Formula & Space group & Method & Result & measured \\
\hline
orthorhombic LaVO$_{3}$ & - & r2SCAN+U & crystal density 6.51 g/cc; energy above the convex hull of competing phases -61 meV/atom & - \\
CsTaWO5F2 & P1 & r2SCAN+rVV10 & crystal density 6.51 g/cc; energy above the convex hull of competing phases 22 meV/atom; energy of cohesion 6.27 eV/atom & - \\
HgAl$_{2}$Te$_{4}$ & I$\bar{4}$2m, no. 121 & DFT-r2SCAN & crystal density 5.56 g/cc; energy above the convex hull of competing phases 13 meV/atom; energy of cohesion 2.85 eV/atom & HgAl2Te4 (phase not stated): density = 5.81 g/cm³ (defect chalcopyrite structure uncertain) \\
Sr$_{4}$HfIr$_{2}$TaO$_{12}$ & R$\bar{3}$, no. 148 & DFT-r2SCAN & crystal density 8.36 g/cc; energy above the convex hull of competing phases 9 meV/atom; energy of cohesion 6.20 eV/atom; density of states at the Fermi level 0.31 per eV per atom & - \\